Compound & Space group & Case & Functional & Density of states within about 0.2 eV of the Fermi level [states/eV per atom] & Spin polarisation near the Fermi level [%] & Largest spin moment on one atom [μB] & Energy relative to the unstrained cell [meV/atom] & Mean in-plane stress, positive in tension [GPa] \\
\hline
MoVTe$_2$Se$_2$ & P3m1, no. 156 & +1.5% biaxial strain in the (0001) plane, other dimensions held & LDA & 0.334 & -41.44 & 0.864 & 5.598 & 2.662 \\